First-principles data

Crystal & Symmetry & Case & Method & Result \\
\hline
CsRb2SeF & Pna21 & (112) surface & r2SCAN meta-GGA & surface energy per unit area 0.22 J/m2 \\
Zn8P2SeS3Br2 & P-4, No. 81 & - & DD-r2SCANH with spin-orbit coupling & theoretical band-gap energy 3.17 eV \\